{"formula": "vitreous MgSiO3", "case": "reaction Si-O + H2O → Si-OH + H-O of one molecule with one Si-O bond, mean over 3 typical bonds", "xc": "PBE0-D3(BJ) on r2SCAN+rVV10 geometries", "remark": "barely checked against measurements; a learned potential made the glass; probably about 0.2 eV too low, to judge by coupled cluster on molecules; the search is unsure in glasses with a metal; at some sites the attacked bond doesn't fully break; includes the molecule's move from another atom, where it may react more easily", "energy barrier relative to the most stable pre-reaction complex at the bond [eV]": 1.96}
{"formula": "an O vacancy in amorphous In-Ga-Zn oxide (In:Ga:Zn = 2:1:2)", "case": "mean over 4 sites with 2 In + 1 Zn around the O site", "xc": "HSE06", "remark": "a learned potential made the glass; not checked against measurements", "minimum single-hop barrier for vacancy migration, q = +2 [eV]": 0.53}
{"formula": "amorphous SiO2 with 4.1 OH per 100 Å² of surface", "case": "Mo(CO)6 adsorbed on a full inhibitor layer of butyltrihydroxysilane (bound by Si(nBu)(OH)3 + H* → SiC4H11O2* + H2O; 2.8 per nm²), less one molecule per cell,, 1.45 nm² cell, gas at 10 Pa", "xc": "transition-state theory on ωB97M-V//r2SCAN+rVV10", "remark": "not checked against measurements; one patch of a glass that a learned potential made; the slab has a lower form; with estimated vibrations", "common logarithm of the fraction of sites occupied by the intact molecule at equilibrium at 250 °C, disregarding reactions": -5.0}
{"formula": "amorphous InGaZnO4 of low density (5.53 g/cm³)", "case": "Zn atom (bonded to 4 O; 3.25 Å from the defect) at an O vacancy holding two H (charge 0; as two H on metals; the missing O was bonded to 3 In and 1 Ga; nearest metals Ga at 1.9 Å, In at 2.3 Å, In at 2.4 Å, In at 2.8 Å and In at 3.6 Å)", "xc": "HSE06 on r2SCAN geometries", "remark": "such values missed their lab check; a learned potential made the glass; includes a lasting rearrangement of the glass", "electric quadrupole interaction constant C_Q(⁶⁷Zn) [MHz]": 23.3}
{"formula": "nickel monoaluminide", "sg": "Pm-3m", "case": "freestanding 0.4-nm-thick (110)-oriented thin film, 2 atomic layers", "xc": "r²SCAN", "remark": "this method missed its lab check on elements' work functions", "electron work function [eV]": 4.85}
{"formula": "reaction PBr3(g) → PBr2(g) + Br(g)", "xc": "ωB97M-V//ωB97X-D3(BJ)", "remark": "not checked against measurements", "bond strength (BDE, 0 K) [eV]": 2.53}
{"formula": "amorphous HfO2 between Ti3AlC(001) electrodes", "case": "O atom (bonded to 4 Hf at 2.09 to 2.55 Å and 1 Ti at 2.42 Å; 2.4 Å into the amorphous HfO2 from the electrode's outer plane) in a stack", "xc": "r2SCAN ΔSCF", "remark": "atoms' shifts narrowly missed their lab check; one small model of the interface; the stack's own moments are left out; the oxide's binding energies are probably too high", "binding energy of the oxygen 1s core level from the Fermi energy, calibrated using one experimental line [eV]": 532.17}
{"formula": "Ni-terminated δ-Ni2Si(100) with W substituted for one Ni atom 0.7 Å below the surface", "case": "axes b < a < c", "xc": "rev-vdW-DF2", "remark": "this method missed its lab check on pure metals", "energy of segregation from the corresponding site 3.8 Å deep to this site (negative if favorable) [eV]": 0.42}
{"formula": "the aqueous oxidation of the Si-Ge bond of SiH(GeH3)(SiH3)-GeH3 (a cluster model of SiGe) by H2O2", "case": "3 further explicit waters, etchant at 1 mol/L, an alternative to the lowest path found, one-step oxidation", "xc": "r2SCAN-D4/SMD//B3LYP-D4", "remark": "this method missed its lab check; ωB97M-V's barriers for Ge and SiGe are far above those from measured etch rates", "maximum Gibbs energy rise from the reactants or any minimum to a later transition state at 25 °C [kJ/mol]": 90.5}
{"formula": "outward C diffusion at NiSi2(111) (Si-terminated)", "case": "2.0 C atoms/nm², from its most stable site up to 2.58 Å deep to that on the surface", "xc": "rev-vdW-DF2 + harmonic transition-state theory", "remark": "not checked against measurements", "rate constant at 200 °C expressed as log₁₀(k/s⁻¹)": 9.3, "rate constant at 300 °C expressed as log₁₀(k/s⁻¹)": 9.9, "rate constant at 400 °C expressed as log₁₀(k/s⁻¹)": 10.4}
{"formula": "CHCCCHCC(a) → CCCHCC(a) + CH(a) on the ruthenium (10-11) surface", "xc": "harmonic transition-state theory on RPBE//rev-vdW-DF2", "remark": "no saddle, as the path falls straight to the products", "200 °C forward rate constant, log10(k/s⁻¹)": 1.9, "300 °C forward rate constant, log10(k/s⁻¹)": 3.8, "400 °C forward rate constant, log10(k/s⁻¹)": 5.2, "common logarithm of the rate constant of the back reaction in s⁻¹ per site, at 300 °C and unit coverages": -1.0}
{"formula": "amorphous oxide with a metal composition of In:Ga:Zn = 1:2:1", "case": "Ga atom (bonded to 5 O at 1.86 to 2.14 Å), defect-free, quenched sample 2", "xc": "HSE06 on r2SCAN geometries", "remark": "such values missed their lab check; a learned potential made the glass", "gallium-71 quadrupolar coupling C_Q [MHz]": 12.8}
{"formula": "cadmium telluride", "sg": "F-43m", "case": "1/2[1-10](111) slip, in the glide set", "xc": "PBEsol on r2SCAN geometries", "remark": "not checked against measurements", "unstable stacking energy, atoms relaxed laterally as well as along the fault normal [mJ/m²]": 541}
{"formula": "InCl3 adsorbed on clean Ge(100)-(2×2), primitive cell, buckled dimers", "case": "coverage 0.78 per nm², reacted: split into In (unbound) and 3 × Cl (on Ge), 3 In-Cl bonds opened", "xc": "r2SCAN+rVV10", "remark": "this method missed its lab check; counts from the monomer, though the vapour can be largely dimers; other products may be lower", "reactive adsorption energy relative to the gas-phase molecule (negative = exothermic) [eV]": -3.08}
{"formula": "rhodium", "sg": "Fm-3m", "case": "freestanding 0.67-nm-thick (110)-oriented thin film, 5 atomic layers, with 9.8 F atoms/nm² adsorbed in an ordered layer on the top face, 300 K, current along [001]", "xc": "PBEsol on rescaled r2SCAN geometries", "remark": "not checked against measurements; functionals differ widely on its moments", "ballistic conductance per unit width G/W [G₀/nm]": 8.88, "area-normalized ballistic conductance [×10¹⁵ S/m²]": 1.03, "area-normalized ballistic conductance relative to bulk": 0.430, "ratio of electrical conductivity to that of the bulk for a common constant relaxation time": 0.170, "fraction of the adsorbate-free film's ballistic conductance along the same lattice direction": 0.653}
{"formula": "boron carbide", "sg": "Cm", "case": "S replacing C (S_C), on the 2a site with 6 B neighbours at a mean 1.74 Å", "xc": "HSE06", "nearest-neighbor S-B distance (charge state +2) [Å]": 1.84, "magnitude of the S displacement from its lattice site for defect charge +2 [Å]": 0.09, "nearest-neighbor S-B distance (charge state 0) [Å]": 1.79, "magnitude of the S displacement from its lattice site for defect charge 0 [Å]": 0.63, "nearest-neighbor S-B distance (charge state -1) [Å]": 1.78, "magnitude of the S displacement from its lattice site for defect charge -1 [Å]": 0.75}
{"formula": "initially bare Si(100), with buckled dimers (p(2×2)), after adsorbing 8.5 Br per nm²", "case": "reaction 1/2 Br2(g) → Br(surface), 1.18 nm² cell", "xc": "HSE06//r2SCAN+rVV10", "remark": "r2SCAN+rVV10 missed its lab check on metals; a rebuilt layer, which a real surface needn't reach", "mean reaction energy between zero coverage and this coverage [eV]": -1.77, "mean ΔE_rxn from 6.8 nm⁻² up to this coverage [eV]": 0.15}
{"formula": "polar orthorhombic (Pca21) Hf0.5Zr0.5O2 with Ce on 18.8% of the cation sites", "case": "stress-free, one quasi-random Hf13Zr13Ce6O64 cell, uniform polarization reversal through the tetragonal structure", "xc": "r²SCAN", "remark": "the same calculation in r2SCAN+rVV10 missed its lab check; real films switch at far lower fields", "intrinsic coercive field from the maximum slope of the switching path, forward [MV/cm]": 7.0, "theoretical intrinsic coercivity from the steepest slope of the polarization-reversal path, backward [MV/cm]": 6.6}
{"formula": "2:3:1 amorphous In-Ga-Zn oxide (In:Ga:Zn atomic ratio)", "xc": "DD-RSH-CAM (Thomas-Fermi range)", "remark": "a learned potential made the glass; this method's gaps are too wide, to judge by measurements; larger cells give narrower gaps", "calculated band gap counting localized tail states as band states [eV]": 4.45}
{"formula": "titanium trialuminide", "sg": "I4/mmm", "case": "C in an interstitial position (C_i), most stable site, C next to 4 Al and 2 Ti, C taken from diamond", "xc": "PBEsol on rescaled r2SCAN geometries", "remark": "not checked against measurements", "solution energy without ZPE correction [eV]": 0.42}
{"formula": "a-Si3N4 with an areal density of 4.3 per nm² for NH2 and 4.3 per nm² for NH", "case": "reaction [C5H7O2]* + HfCp(NMe2)3 → NMe2* + [C5H7O2]Hf(C5H5)(NMe2)2 (HfCp(NMe2)3 = (cyclopentadienyl)tris(dimethylamido)hafnium) at a full inhibitor layer of acetylacetone (enol) (bound by Hacac + NH2* → C5H7O2* + NH3; 3.4 per nm²), less one molecule per cell,, 1.16 nm² cell, gas at 10 Pa", "xc": "transition-state theory on rev-vdW-DF2//r2SCAN+rVV10", "remark": "not checked against measurements; from a constrained structure, not a true saddle; its edge-sharing tetrahedra may be unusually reactive; one patch of a glass that a learned potential made; the slab has a lower form; with estimated vibrations", "log10 of the forward rate constant from the adsorbed state (s⁻¹) at 250 °C": -31.2}
{"formula": "bare W(110)", "case": "reaction MoO2Cl2 → MoO2Cl* + Cl* at a full inhibitor layer of pyridine (bound by pyridine → C5H4N* + ½ H2; 4.7 per nm²), 1.48 nm² cell", "xc": "optB88-vdW//r2SCAN+rVV10", "remark": "not checked against measurements; the inhibitors move aside, over an unknown barrier; the top may be a constrained point on the way into the layer", "apparent barrier (transition state vs. separated reactants) [eV]": 0.12}
{"formula": "amorphous In-Zn oxide (In:Zn = 1:3)", "case": "O atom (bonded to 2 In and 2 Zn; 3.21 Å from the defect) at an O vacancy holding one H (charge +1; as H on metal; the missing O was bonded to 4 Zn; nearest metals Zn at 1.7 Å, Zn at 2.0 Å, Zn at 2.4 Å, Zn at 2.6 Å and Zn at 3.4 Å)", "xc": "r²SCAN", "remark": "not checked against measurements; a learned potential made the glass; includes a lasting rearrangement of the glass; without the cell's charged background, about 0.2 eV higher per unit of positive charge; with the core hole its sign may differ", "initial-state O 1s core-level shift (CLS) from the mean O binding energy in the defect-free film [eV]": 0.11, "ΔEB(O 1s, initial state) with respect to the same site in the defect-free cell [eV]": 0.11}
{"formula": "titanium diboride", "sg": "P6/mmm", "case": "vacancy-assisted Cu migration, on Ti's site, paired with a vacancy of Ti, rich limits set by the pure elements or spontaneous vacancies, ignoring other compounds", "xc": "optB86b-vdW on r2SCAN geometries", "remark": "the same calculation in r2SCAN missed its lab check; may not be converged with the cell's size; an upper bound; diffusion in real samples may be far faster", "Ti-rich activation energy for diffusion via equilibrium vacancies [eV]": 10.08, "B-rich activation energy for diffusion via equilibrium vacancies [eV]": 6.79}
{"formula": "gaseous NbCl2", "xc": "PBE0-D3(BJ)", "energy of the broken-symmetry doublet relative to the quartet [kJ/mol]": 57.0}
{"formula": "zincblende GeSi", "case": "P replacing Si (P_Si), ordered model, charge +1", "xc": "r²SCAN", "P–Ge interatomic distance (4 closest Ge neighbours) [Å]": 2.42, "stretching force constant between phosphorus and each of its 4 nearest germanium atoms [eV/Å²]": 5.3}
{"formula": "GaF3(01-12) at its fivefold site", "case": "reaction Ga(OCH3)3* → Ga vacancy + Ga(OCH3)3(g) at a top Ga atom (originally bonded to 5 F), 2.01 nm² cell", "xc": "rev-vdW-DF2//r2SCAN+rVV10", "remark": "not checked against measurements; a state may be metastable", "etch product desorption energy [eV]": 3.97}
{"formula": "otherwise bare Y2O3(111) slab in the bixbyite structure carrying 6.2 adsorbed HF per nm²", "case": "removal of one surface atom as H2O(g), 1.94 nm² cell", "xc": "RPBE//r2SCAN+rVV10", "remark": "not checked against measurements; a rebuilt layer, which a real surface needn't reach; an upper bound", "energy cost of removal at the easiest site found, with any ligands abstracted from the surface [eV]": 0.37}
{"formula": "fcc Ir symmetric tilt Σ5 (310)/[001] GB with Mn solute", "case": "one solute atom per 0.94 nm²", "xc": "PBEsol", "remark": "only its sign in r2SCAN was checked against measurements", "free-surface minus interface segregation energy per solute atom (Rice-Wang, negative = embrittling), with the solute at its as-cleaved surface site [eV]": 0.05}
{"formula": "extra Al atom in OSG (SiCOH) in which one quarter of the bridges are CH2", "case": "charge +1, mean over cells", "xc": "r²SCAN", "remark": "the glass is a bond-switching model; an electronic state is unsure", "atoms-in-molecules charge of Al at the migration TS [e]": 1.78, "total spin magnetic moment at the top of the migration barrier [μ_B]": 0, "dNN(Al) at the migration transition state [Å]": 1.58, "distortion energy of the amorphous matrix at the saddle point for migration [eV]": 4.13}
{"formula": "N-vacancy defect near the interface between Si3N4 and Si(001)", "case": "2.1 Å into the amorphous Si3N4 from interface 1, total charge +2, reaction: H in the N vacancy → the vacancy + H on a nearby anion", "xc": "HSE06", "remark": "one path at one site in one model; the products have a lower arrangement; not checked against measurements", "reaction energy (negative = exothermic) [eV]": 0.88}
{"formula": "the aqueous equilibrium [FeCl3(H2O)2]⁻ ⇌ [FeCl3(OH)]²⁻ + H2O + H⁺", "xc": "ωB97M-V/C-PCM//B3LYP-D4 with no outer waters and a literature proton hydration energy", "remark": "the same calculation in ωB97M-V/SMD missed its lab check", "ionisation constant pKa at 25 °C": 10.0}